Al4As4GaSb (#44) was studied in PBEsol, where its volume equals 24.1 Å³ per atom.

double perovskite Ba2NbO6Sc was studied in SevenNet-l3i5 (machine-learned potential), where its volume equals 14.5 Å³ per atom.

Al2C (#194) was studied in r²SCAN, where its volume equals 13.1 Å³ per atom.

Within SCAN+rVV10, Li2AcAlSe3S (Cm) is found to have a computed smallest direct gap of 2.889 eV.